r²SCAN predicts that a Ga atom (neighbours O at 1.87, 1.87, 2.07 and 2.12 Å; nearest metal Ga at 2.97 Å; 3.71 Å from the defect) with the most spin in its sphere at an O vacancy holding one H (charge 0; as H on metal; the missing O was bonded to 1 In and 2 Ga; nearest metals Ga at 1.8 Å, Ga at 2.2 Å, In at 2.2 Å, Ga at 2.9 Å and Ga at 3.3 Å) in amorphous In-Ga oxide (In:Ga = 1:5) (remark: a learned potential made the glass; it may ionize in a larger cell; this form is never the stable one in HSE06) has an integrated s spin density within the atom's PAW sphere of 0.146 electrons, an atomic p spin population (PAW sphere) of 0.106 electrons and a d-orbital spin population in the atom's PAW sphere of 0.008 electrons.

LAK on r2SCAN geometries predicts that an In atom (neighbours O at 2.01, 2.06, 2.09, 2.27 and 2.54 Å; nearest metal Ga at 3.30 Å; 3.92 Å from the defect) at an O vacancy with one H 3.2 Å away (charge 0; as H on metal; the missing O was bonded to 1 In and 2 Ga; the metals nearest to the vacant site are In at 1.6 Å, Ga at 2.0 Å, Ga at 2.7 Å, Ga at 3.5 Å and In at 3.7 Å) in amorphous In-Ga oxide (In:Ga = 1:1) (remark: a learned potential made the glass; this form is never the stable one in HSE06) has an integrated s spin density within the atom's PAW sphere of 0.002 electrons, an atomic p spin population (PAW sphere) of 0.001 electrons and a d-orbital spin population in the atom's PAW sphere of 0.001 electrons.

r²SCAN gives an In atom (neighbours O at 2.08, 2.12, 2.14 and 2.20 Å; nearest metal Ga at 3.01 Å; 5.13 Å from the defect) with the most spin in its sphere at an O vacancy holding one H (charge 0; as H on metal; the missing O was bonded to 2 Ga and 2 Zn; nearest metals Zn at 1.7 Å, Zn at 2.0 Å, Ga at 2.2 Å, Ga at 2.4 Å and Zn at 3.4 Å) in amorphous form of InGaZnO4 (remark: a learned potential made the glass; this form is never the stable one in HSE06) an integrated s spin density within the atom's PAW sphere of 0.045 electrons, an atomic p spin population (PAW sphere) of 0.065 electrons and a d-orbital spin population in the atom's PAW sphere of 0.017 electrons.

r²SCAN predicts that an In atom (neighbours O at 2.13, 2.16, 2.19, 2.20, 2.22 and 2.53 Å; nearest metal Zn at 3.24 Å; 5.16 Å from the defect) at an O vacancy holding one H (charge 0; as H on metal; the missing O was bonded to 2 In and 1 Zn; nearest metals In at 1.9 Å, Zn at 2.0 Å, In at 2.5 Å, Ga at 3.3 Å and In at 3.5 Å) in amorphous InGaZnO_x (In/Ga/Zn molar ratio 3/1/1) (remark: a learned potential made the glass; it may ionize in a larger cell; this form is never the stable one in HSE06) has an integrated s spin density within the atom's PAW sphere of 0.005 electrons, an atomic p spin population (PAW sphere) of 0.002 electrons and a d-orbital spin population in the atom's PAW sphere of 0.000 electrons.

HSE06 on r2SCAN geometries predicts that a Zn atom (neighbours O at 1.94, 2.03, 2.05 and 2.18 Å; nearest metal Zn at 2.94 Å; 5.17 Å from the defect) at an O vacancy holding one H (charge 0; as H on metal; the missing O was bonded to 2 Ga and 1 Zn; nearest metals Ga at 1.8 Å, Ga at 1.8 Å, Zn at 1.9 Å, Zn at 3.3 Å and Zn at 3.4 Å) in a-Ga-Zn-O (cation ratio Ga:Zn = 1:5) (remark: a learned potential made the glass; it may ionize in a larger cell; this form is never the stable one in HSE06) has an integrated s spin density within the atom's PAW sphere of 0.002 electrons, an atomic p spin population (PAW sphere) of 0.002 electrons and a d-orbital spin population in the atom's PAW sphere of 0.002 electrons.

LAK on r2SCAN geometries predicts that an In atom (neighbours O at 2.04, 2.12, 2.15, 2.16, 2.21 and 2.61 Å; nearest metal Ga at 3.03 Å; 4.93 Å from the defect) at an O vacancy holding one H (charge 0; as H on metal; the missing O was bonded to 2 Ga and 1 Zn; nearest metals Zn at 1.7 Å, Ga at 1.9 Å, Ga at 1.9 Å, Ga at 3.1 Å and Zn at 3.3 Å) in amorphous InGaZnO_x (In/Ga/Zn molar ratio 1/2/1) (remark: a learned potential made the glass; it may ionize in a larger cell; this form is never the stable one in HSE06) has an integrated s spin density within the atom's PAW sphere of 0.007 electrons, an atomic p spin population (PAW sphere) of 0.003 electrons and a d-orbital spin population in the atom's PAW sphere of 0.001 electrons.

r²SCAN predicts that an In atom (neighbours O at 2.07, 2.13, 2.15, 2.21, 2.27 and 2.43 Å; nearest metal Ga at 2.94 Å; 4.46 Å from the defect) at an O vacancy with one H 3.4 Å away (charge 0; as H on metal; the missing O was bonded to 2 In and 1 Ga; the metals nearest to the vacant site are In at 2.0 Å, In at 2.1 Å, In at 3.4 Å, In at 3.5 Å and In at 3.7 Å) in a-In-Ga-O (cation ratio In:Ga = 3:1) (remark: a learned potential made the glass; this form is never the stable one in HSE06) has an integrated s spin density within the atom's PAW sphere of 0.001 electrons, an atomic p spin population (PAW sphere) of 0.000 electrons and a d-orbital spin population in the atom's PAW sphere of 0.001 electrons.

HSE06 on r2SCAN geometries gives a Ga atom (neighbours O at 1.81, 1.83, 1.86 and 1.87 Å; nearest metal Zn at 3.13 Å; 6.2 Å from the defect) at an O vacancy holding one H (charge 0; as H on metal; the missing O was bonded to 2 Ga and 1 Zn; nearest metals Ga at 1.8 Å, Ga at 1.8 Å, Zn at 2.2 Å, Ga at 3.0 Å and Zn at 3.1 Å) in a-Ga-Zn-O (cation ratio Ga:Zn = 2:1) (remark: a learned potential made the glass; this form is never the stable one in HSE06) an integrated s spin density within the atom's PAW sphere of 0.002 electrons, an atomic p spin population (PAW sphere) of 0.002 electrons and a d-orbital spin population in the atom's PAW sphere of 0.000 electrons.

HSE06 on r2SCAN geometries gives an In atom (neighbours O at 2.00, 2.11, 2.23 and 2.38 Å; H at 2.08 Å; nearest metal Zn at 2.88 Å; 2.03 Å from the defect) at an O vacancy holding one H (charge 0; as H on metal; the missing O was bonded to 3 In; nearest metals In at 2.0 Å, In at 2.0 Å, In at 2.3 Å, Zn at 2.8 Å and Zn at 3.0 Å) in amorphous InGaZnO_x (In/Ga/Zn molar ratio 4/2/3) (remark: a learned potential made the glass; it may ionize in a larger cell; this form is never the stable one in HSE06) an integrated s spin density within the atom's PAW sphere of 0.014 electrons, an atomic p spin population (PAW sphere) of 0.025 electrons and a d-orbital spin population in the atom's PAW sphere of 0.015 electrons.

r²SCAN gives an O atom (neighbours Zn at 1.97 Å (which has 4 O), In at 2.09 Å (5 O), In at 2.09 Å (3 O); 3.5 Å from the defect) at an O vacancy with one H 4.2 Å away (charge 0; as H on metal; the missing O was bonded to 1 In and 2 Ga; the metals nearest to the vacant site are In at 1.9 Å, Zn at 2.0 Å, In at 2.4 Å, In at 2.5 Å and Ga at 3.4 Å) in amorphous InGaZnO_x (In/Ga/Zn molar ratio 4/1/1) (remark: a learned potential made the glass; the structure isn't a minimum in HSE06; this form is never the stable one in HSE06) an integrated s spin density within the atom's PAW sphere of 0.004 electrons and an atomic p spin population (PAW sphere) of 0.063 electrons.

LAK on r2SCAN geometries gives an H atom (neighbours In at 1.83 Å (which has 5 O); nearest O at 2.69 and 2.75 Å) at an O vacancy holding one H (charge 0; as H on metal; the missing O was bonded to 1 In, 1 Ga and 1 Zn; nearest metals Zn at 2.3 Å, Ga at 2.4 Å, In at 2.6 Å, Ga at 2.9 Å and Zn at 3.1 Å) in amorphous InGaZnO_x (In/Ga/Zn molar ratio 1/4/1) (remark: a learned potential made the glass; this form is never the stable one in HSE06) an integrated s spin density within the atom's PAW sphere of 0.003 electrons.

LAK on r2SCAN geometries gives a Ga atom (neighbours O at 1.84, 1.86 and 1.96 Å; H at 1.55 Å; nearest metal Ga at 3.12 Å; 1.55 Å from the defect) at an O vacancy holding one H (charge 0; as H on metal; the missing O was bonded to 2 Ga and 1 Zn; nearest metals Ga at 1.8 Å, Ga at 1.8 Å, Ga at 3.5 Å, Zn at 3.6 Å and Zn at 3.6 Å) in amorphous Ga-Zn oxide (Ga:Zn = 1:1) (remark: a learned potential made the glass; this form is never the stable one in HSE06) an integrated s spin density within the atom's PAW sphere of 0.008 electrons, an atomic p spin population (PAW sphere) of 0.013 electrons and a d-orbital spin population in the atom's PAW sphere of 0.011 electrons.

HSE06 on r2SCAN geometries predicts that an O atom (neighbours In at 2.21 Å (which has 4 O), Zn at 2.22 Å (5 O), In at 2.33 Å (6 O), In at 2.33 Å (5 O); 2.26 Å from the defect) at an O vacancy with one H 3.1 Å away (charge 0; as H on metal; the missing O was bonded to 3 In and 1 Zn; the metals nearest to the vacant site are In at 1.8 Å, In at 2.2 Å, In at 2.2 Å, In at 3.4 Å and In at 3.5 Å) in amorphous In-Zn oxide (In:Zn = 2:1) (remark: a learned potential made the glass; the structure isn't a minimum in HSE06; this form is never the stable one in HSE06) has an integrated s spin density within the atom's PAW sphere of 0.007 electrons and an atomic p spin population (PAW sphere) of 0.067 electrons.

LAK on r2SCAN geometries predicts that a Ga atom (neighbours O at 1.87, 1.94, 1.98 and 2.08 Å; H at 1.65 Å; nearest metal Ga at 2.98 Å; 1.65 Å from the defect) at an O vacancy holding one H (charge 0; as H on metal; the missing O was bonded to 3 Ga; nearest metals Ga at 1.8 Å, Ga at 1.9 Å, Ga at 2.5 Å, Ga at 3.0 Å and Zn at 3.0 Å) in a-Ga-Zn-O (cation ratio Ga:Zn = 5:1) (remark: a learned potential made the glass; this form is never the stable one in HSE06) has an integrated s spin density within the atom's PAW sphere of 0.023 electrons, an atomic p spin population (PAW sphere) of 0.022 electrons and a d-orbital spin population in the atom's PAW sphere of 0.005 electrons.

LAK on r2SCAN geometries gives an O atom (neighbours Zn at 1.91 Å (which has 3 O), In at 2.14 Å (6 O), In at 2.20 Å (6 O); 2.99 Å from the defect) at an O vacancy holding one H (charge 0; as H on metal; the missing O was bonded to 1 In, 1 Ga and 1 Zn; nearest metals Zn at 1.7 Å, Ga at 1.8 Å, In at 2.3 Å, Zn at 3.4 Å and Zn at 3.5 Å) in amorphous In-Ga-Zn oxide (In:Ga:Zn = 5:1:6) (remark: a learned potential made the glass; it may ionize in a larger cell; this form is never the stable one in HSE06) an integrated s spin density within the atom's PAW sphere of 0.006 electrons and an atomic p spin population (PAW sphere) of 0.063 electrons.

LAK on r2SCAN geometries gives an O atom (neighbours Ga at 1.89 Å (which has 3 O), In at 2.12 Å (5 O), In at 2.24 Å (6 O), In at 2.61 Å (6 O); 3.39 Å from the defect) at an O vacancy with one H 2.0 Å away (charge 0; as H on metal; the missing O was bonded to 1 In, 1 Ga and 1 Zn; the metals nearest to the vacant site are Ga at 1.7 Å, In at 2.3 Å, Zn at 2.6 Å, Zn at 2.9 Å and Ga at 3.4 Å) in amorphous InGaZnO_x (In/Ga/Zn molar ratio 2/1/1) (remark: a learned potential made the glass; this form is never the stable one in HSE06) an integrated s spin density within the atom's PAW sphere of 0.003 electrons and an atomic p spin population (PAW sphere) of 0.047 electrons.